DFT results

formula  space group  functional  mean atomic volume [A^3/atom]
Zr2InC MAX phase  P63/mmc  r2SCAN meta-GGA  18.4
Mg2ZnN2  P63/mmc  r2SCAN meta-GGA  13.7
Cu2SnSb2  #194  r2SCAN meta-GGA  21.4
La4Ti26N39  #12  r2SCAN meta-GGA  12.4
Ti4Au2C3  #164  r2SCAN meta-GGA  12.7
W12Po2Se11S11  #143  r²SCAN+D4  20.3
Li6AcSb3  #166  r2SCAN meta-GGA  21.8
chalcopyrite BeCN2  -  HSE06 hybrid DFT  6.0